Simulation summary

Compound  Symmetry  Case  Functional  Remark  Formation enthalpy [eV per atom]
SnAu2F8  P-1, no. 2  -  r²SCAN+D3(BJ)-ATM  -  -1.75
Ru4NiAl4Ge  Cm  -  PET-OMat-S (machine-learned potential)  -  -0.62
Pb3Sn2Se4Te  R3m  -  DFT-LDA  doubtful: it includes the strain energy of another functional's geometry  -0.40
Ag4Cu3  I4mm, no. 107  -  r2SCAN meta-GGA  -  0.08
Ta2Mo3S10  Cm, no. 8  2D sheet, 1 ML  HSE06+D3(BJ)  doubtful: it includes the strain energy of another functional's geometry  -0.99
Rh5Pt  P4/mmm, no. 123  -  r2SCAN meta-GGA  -  -0.01
MgPd6Zn5  Cmmm  -  r2SCAN meta-GGA  -  -0.62
LaRhGa  P63/mmc, no. 194  -  r2SCAN meta-GGA  -  -0.83
HfTa2Te6  C2/m, no. 12  -  r2SCAN meta-GGA  doubtful: it includes the strain energy of another functional's geometry  -0.57
Cs2KHSe2O8  C2/m  -  vdW-DF-cx  -  -1.31
Zr4NiPd3Bi4  Fmm2, no. 42  -  rev-vdW-DF2  -  -0.44
Ba4SrAu5  P4/mmm  -  PET-MAD-S 1.6 (machine-learned potential)  -  -0.81